Calculated properties

Task: estimate the r²SCAN with half a core hole result for an O atom (neighbours Zn at 1.99 Å (which has 4 O), In at 2.14 Å (6 O), In at 2.17 Å (6 O), In at 2.17 Å (5 O)) in amorphous In-Zn oxide (In:Zn = 1:2) (defect-free, quenched sample 1, 1 eV broadening, energy scale calibrated to ZnO's measured peak) (remark: not checked against measurements; a learned potential made the glass).
Answer: O K-edge XANES peak height (absolute cross section, peak 1 of 2) 1.13 Mb and O K-edge XAS peak cross-section (peak 2 of 2) 0.81 Mb

Task: estimate the r²SCAN on r²SCAN+rVV10 geometries result for a Ta atom (bonded to 5 Cl, and to O of the surface) of intact adsorbed TaCl5 on pristine monoclinic HfO2(-111) (0.76 nm⁻² coverage).
Answer: Bader charge on Ta in the ground state 2.62 e, Bader atomic charge q(Ta) in the core-hole final state, hole charge counted 2.34 e and adsorbate Bader electron gain in the core-hole state (overstates charge transfer) 0.39

Q: What does r²SCAN+rVV10//rev-vdW-DF2 give for the SiH4 adsorbate on Mo(321) precovered with acetylacetonate (acac) at an areal density of 1.8 nm⁻² (1.67 nm² cell, acac: acetylacetonate) (remark: the same calculation in rev-vdW-DF2 missed its lab check on clean surfaces; an adsorbed state may be short-lived; it may split as it lands; the layer has a lower arrangement that the search missed)?
A: The adsorption energy (negative values indicate binding) is -1.99 eV.

Task: estimate the r²SCAN+rVV10 result for wurtzite AlN with Mg on 16.7% of the cation sites and Ti on 16.7% of the cation sites ((0001) film at 0% biaxial strain, one quasi-random Al32Mg8Ti8N48 cell, uniform polarization reversal through the layered hexagonal structure) (remark: this method missed its lab check; real films switch at far lower fields).
Answer: forward intrinsic coercive field (maximum-slope estimate from the switching path) 24.8 MV/cm and intrinsic switching field from the maximum slope of the energy path, backward 24.2 MV/cm

Q: What does PBE0-D3(BJ)/SMD//B3LYP-D4 give for the wet chemical oxidation of the In-As bond in InAs (cluster model InCl2(H2O)-AsH2) by aqueous Br2 (3 additional explicit water molecules, 1 M etchant, stepwise oxidation, alternative to the lowest pathway found) (remark: this method missed its lab check; rough, as a constrained structure stands in for a saddle; the metal has fewer neighbors than in many solids, so may react far more easily than its film; the metal may hold too few waters; ωB97M-V's barriers on metals are below measured ones)?
A: The largest free energy barrier at 25 °C measured from the reactants or any preceding minimum is 10.1 kJ/mol.

Task: estimate the PBEsol on HSE06 geometries result for a carbon vacancy neighboring silicon-site vanadium in 4H-SiC (4H polytype, charge 0, spin 1/2, on the hexagonal site of C and the hexagonal site of Si, about Cs symmetry, nucleus: C with 4 Si at 1.87 to 1.89 Å, 3.46 Å from the atom with the most spin, mean of 2 alike).
Answer: ¹³C Fermi contact term a -4.13 MHz, ¹³C anisotropic hyperfine parameter b (A∥ = a + 2b) -0.57 MHz and Voronoi atomic spin population ρ -0.005 electrons

Q: What does PBEsol ΔSCF on r²SCAN+rVV10 geometries give for a Cl atom (in Cl3Si; bonded to Si; one of 6 alike) of the adsorbed product of the step Si2Cl6 → SiCl3* + SiCl3* (SiCl3 = trichlorosilyl) on bare Ge(100) in the p(2×2) buckled-dimer reconstruction (0.78 nm⁻² coverage) (remark: not checked against measurements; the product may have lower forms)?
A: The ΔBE(Cl 2p3/2) vs. Cl bonded to Si in Si2Cl6(g) is -2.18 eV.

Task: estimate the HISS result for the Cd_Ga-Ca_Ga associate in hexagonal GaN (total magnetic moment 1 μB for q = -1 and 0 μB for q = -2, metastable configuration at q = -2) (remark: the pair isn't bound at some charges; such barriers missed their lab check, and real ones can be far lower).
Answer: classical electron capture barrier at charge -1 from the configuration coordinate diagram 1.02 eV, E_b (Marcus), electron capture, q = -1 1.10 eV and Marcus hole-capture barrier, q = -2 0.44 eV